Simulation summary

| Compound | Space group | Functional | Remark | E$_{form}$ [eV per atom] |
|---|---|---|---|---|
| TaW$_{6}$Ru | P4/mmm, No. 123 | PET-OMat-S (machine-learned potential) | - | 0.04 |
| ScPb$_{2}$NbO$_{6}$ | P4/mmm, No. 123 | DFT-PBEsol | - | -2.35 |
| FePdNi | Amm2, No. 38 | DFT-PBEsol | - | -0.03 |
| RaAg$_{2}$SiS$_{4}$ | I222, No. 23 | SCAN | doubtful: it includes the strain energy of another functional's geometry | -1.05 |
| MgPd$_{2}$Zn | Fm-3m, No. 225 | MACE-MPA-0 (machine-learned potential) | - | -0.66 |
| Pt$_{5}$GaAs | P4/mmm, No. 123 | OFR2 | - | -0.35 |
| GdSiO | R-3m, No. 166 | MACE-MPA-0 (machine-learned potential) | - | -2.21 |
| Cu$_{2}$ZnSnS$_{2}$Se$_{2}$ | C2, No. 5 | DFT (r2SCAN) | - | -0.52 |
| Sc$_{6}$GeTe$_{4}$S | C2/m, No. 12 | hybrid DFT (HSE06) | - | -1.37 |
| PdSe (palladium monoselenide) | R-3m, No. 166 | DFT (LDA) | - | -0.25 |
| ZrGeO$_{4}$ (zirconium orthogermanate) | Cmmm, No. 65 | DFT-PBEsol | - | -2.56 |
| BaRuPtO$_{6}$ | P-31c, No. 163 | DFT (r2SCAN) | - | -1.44 |